Calculated properties

HSE run on free-standing 2H-MoTe2 monolayer with C replacing one Te atom and a neighbouring Te atom missing from the same plane (remark: may be a broken-symmetry spin state; such sites, shapes and spins missed their lab check) finished: net magnetic moment from spin at q = -1 = 1 μ_B, net magnetic moment from spin at q = -2 = 0.0 μ_B
rev-vdW-DF2 on r2SCAN+rVV10 geometries run on one Cl atom on free-standing h-BN monolayer with a four-atom pore (one N plus its three neighbours removed) lined by 6 substitutional O, in its as-landed position finished: net spin magnetisation = 1 μ_B
HSE run on V_O–2H complex near the Si4O5N2/Si(001) interface, 0.6 Å deep in a-Si4O5N2, measured from interface 1 (remark: one site in one model) finished: total spin magnetization in charge state 0 = 0.00 μ_B
HSE06+D3(BJ) run on O dangling bond (backed by two Al) with Cl in place of the O near the interface of amorphous Al2O3 on monolayer WSe2, 1.3 Å deep in a-Al2O3, measured from interface 1 (remark: one site in one model) finished: total spin magnetization in charge state 0 = 0.00 μ_B, nearest-neighbor distance of the Cl atom, to Al, charge state 0 = 2.258 Å, IAO-based partial atomic charge on Cl at total charge 0 = -0.22 e